{"formula": "mercury(II) cyanamide", "sg": "P21/c", "case": "under 4 GPa", "xc": "rev-vdW-DF2", "average electron effective mass [m_0]": 0.50}
{"formula": "Ga2F3", "sg": "C2/m", "case": "under 16 GPa", "xc": "PBEsol", "average electron effective mass [m_0]": 0.42}
{"formula": "C6H2B2Cl2Se4", "sg": "P-1", "case": "under 2 GPa", "xc": "rVV10", "average electron effective mass [m_0]": 1.05}
{"formula": "Cu2ScLaO4", "sg": "P-3m1", "xc": "GAM", "remark": "doubtful", "average electron effective mass [m_0]": 3.80}
{"formula": "BeCd3Te3S", "sg": "R3m", "xc": "r²SCAN", "average electron effective mass [m_0]": 0.15}
{"formula": "dibarium trisilicate", "sg": "P21", "case": "+1.5% (001) biaxial strain, out-of-plane dimension fixed", "xc": "HSEsol+SOC", "average electron effective mass [m_0]": 0.46}
{"formula": "HfHg3Se2Br6", "sg": "P21/c", "case": "+2.25% shear deformation between [100] and [010]", "xc": "AM05", "average electron effective mass [m_0]": 0.48}
{"formula": "Hf2SnPb3O9", "sg": "P4/mmm", "case": "under 1.5 GPa", "xc": "mBJ", "average electron effective mass [m_0]": 0.36}
{"formula": "Mg5B3O9F", "sg": "Cm", "xc": "r²SCAN", "average electron effective mass [m_0]": 0.47}
{"formula": "tin(II) telluride", "case": "2D sheet", "xc": "LDA", "average electron effective mass [m_0]": 0.07}
{"formula": "C18H10Cl2O2Te2", "sg": "P-1", "xc": "rVV10", "average electron effective mass [m_0]": 2.64}
{"formula": "Si3Ge5O16", "sg": "P1", "case": "at 6 GPa", "xc": "PBEsol", "average electron effective mass [m_0]": 0.43}